DFT results

compound, system, method, remark, ⁶⁷Zn quadrupole coupling C_Q (eQV_zz/h) [MHz]
amorphous In-Zn-O with In:Zn = 1:2, "Zn atom (bonded to 5 O; 2.81 Å from the defect) at interstitial H (charge -1; as H on metal; nearest metals In at 1.9 Å, In at 2.0 Å, Zn at 2.8 Å, In at 2.9 Å and Zn at 3.1 Å)", HSE06 on r2SCAN geometries, such values missed their lab check; a learned potential made the glass; usually not the lowest form at this charge, 16.1
amorphous In-Zn-O with In:Zn = 1:5, "Zn atom (bonded to 5 O at 2.01 to 2.18 Å), defect-free, melt-quenched sample 4", LAK on r2SCAN geometries, such values missed their lab check; a learned potential made the glass, 15.5
amorphous Ga-Zn-O with Ga:Zn = 1:2, "Zn atom (bonded to 4 O; 3.24 Å from the defect) at an O vacancy with one H 4.0 Å away (charge -1; as H on metal; the missing O was bonded to 1 Ga and 2 Zn; the metals nearest to the vacant site are Zn at 1.4 Å, Zn at 1.7 Å, Ga at 2.1 Å, Ga at 3.1 Å and Zn at 3.2 Å)", LAK on r2SCAN geometries, "such values missed their lab check; a learned potential made the glass; metals trap two of the electrons, and in HSE06 such forms are almost never as stable as charge +1", -22.0
amorphous Ga-Zn oxide (Ga:Zn = 1:5), "Zn atom (bonded to 4 O; 4.00 Å from the defect) at interstitial H (charge -1; as a hydroxyl; nearest metals Zn at 2.2 Å, Zn at 2.3 Å, Zn at 2.3 Å, Zn at 2.4 Å and Zn at 2.5 Å)", HSE06 on r2SCAN geometries, "such values missed their lab check; a learned potential made the glass; it may ionize in a larger cell; metals trap two of the electrons, and in HSE06 such forms are almost never as stable as charge +1", -25.6
amorphous In-Zn-O with In:Zn = 1:3, "Zn atom (bonded to 4 O at 1.94 to 2.05 Å), defect-free, melt-quenched sample 7", LAK on r2SCAN geometries, "such values missed their lab check; a learned potential made the glass; the sign means little, as η is near 1", -15.9